A sheet of GeBiInSe4 was studied in DFT (r2SCAN) (remark: doubtful), where its electron affinity equals 5.27 eV.
A sheet of ScSbSe3 was studied in DFT (r2SCAN), where its electron affinity equals 4.93 eV.
A sheet of SnGeBi4Te8 (-1% uniaxial strain in its plane, at right angles to a shortest lattice vector) was studied in HSEsol (remark: doubtful), where its electron affinity equals 4.88 eV.
Within DFT-PBE, a 2D form of In₂Ga₄Se₃S₃ (remark: doubtful) is found to have an electron affinity of 3.97 eV.
Within DFT-PBEsol, a 2D form of InGaSe₂ (+1% biaxial strain in its plane) (remark: doubtful) is found to have an electron affinity of 4.52 eV.
Within DFT (r2SCAN), a 2D form of Cr₃CoS₄Br₄ is found to have an electron affinity of 6.07 eV.
Within DFT (r2SCAN), a sheet of MoWTe3S is found to have an electron affinity of 3.91 eV.
Within DFT-PBEsol, a 2D form of CdI₂ (+1.5% biaxial strain in its plane) is found to have an electron affinity of 3.89 eV.
A 2D form of Bi₄SeTe₅ was studied in PBEsol+D3 (remark: doubtful), where its electron affinity equals 4.74 eV.
A 2D form of PbSe (+1.2% biaxial strain in its plane) was studied in DFT-PBEsol, where its electron affinity equals 3.36 eV.
Within RPBE, a 2D form of BiSbSe₃ (remark: doubtful) is found to have an electron affinity of 5.03 eV.
Within DFT (LDA), a sheet of GeSe (-1.5% biaxial strain in its plane) is found to have an electron affinity of 3.59 eV.
Within DFT-PBE, a 2D form of W₂Se₃Te (+3.2% biaxial strain in its plane) (remark: doubtful) is found to have an electron affinity of 3.82 eV.
A sheet of MoSeTe (-0.75% biaxial strain in its plane) was studied in AM05 (remark: doubtful), where its electron affinity equals 4.72 eV.
Within HSE06@PBE, a 2D form of InSe is found to have an electron affinity of 4.32 eV.
A sheet of Zr2SnPtS8 was studied in PW91, where its electron affinity equals 5.33 eV.
Within PBE+SOC, a sheet of InGaS2 (remark: doubtful) is found to have an electron affinity of 4.09 eV.
Within DFT (r2SCAN), a sheet of In2SeS (remark: doubtful) is found to have an electron affinity of 4.23 eV.
A 2D form of GeCrTe₃ (+2.4% biaxial strain in its plane) was studied in TPSS, where its electron affinity equals 4.58 eV.
Within DFT (r2SCAN), a sheet of W2S3Se (remark: doubtful) is found to have an electron affinity of 3.49 eV.
Within DFT-PBEsol, a 2D form of Bi₄Sb₂Te₉ is found to have an electron affinity of 4.42 eV.
A 2D form of ZrPtS₃Se was studied in DFT (r2SCAN) (remark: doubtful), where its electron affinity equals 5.31 eV.
A sheet of MoS2 was studied in hybrid DFT (HSE06), where its electron affinity equals 3.96 eV.
A 2D form of MoO₃ (+1.5% biaxial strain in its plane) was studied in rSCAN, where its electron affinity equals 6.85 eV.
A 2D form of In₃GaS₄ was studied in PBE+D3 (remark: doubtful), where its electron affinity equals 4.27 eV.
A sheet of PtS2 (on the lattice of PtSe2) was studied in DFT-PBEsol, where its electron affinity equals 4.83 eV.
A sheet of SnSSe (on the lattice of PtSSe) was studied in DFT-PBE (remark: doubtful), where its electron affinity equals 5.27 eV.
A 2D form of ZrPtS₄ (+1.6% uniaxial strain along a shortest lattice vector, other dimensions held) was studied in revPBE, where its electron affinity equals 5.19 eV.
A 2D form of SnSb₂Se₂Te₂ (+1.6% uniaxial strain along a shortest lattice vector) was studied in DFT (LDA) (remark: doubtful), where its electron affinity equals 4.76 eV.
A 2D form of WSeTe (+2.4% biaxial strain in its plane) was studied in DFT-PBEsol (remark: doubtful), where its electron affinity equals 4.19 eV.
Within PBE0@PBE, a sheet of Bi4S3Se3 is found to have an electron affinity of 4.78 eV.
Within DFT-PBE, a 2D form of WTe₂ (+1.6% biaxial strain in its plane) is found to have an electron affinity of 3.84 eV.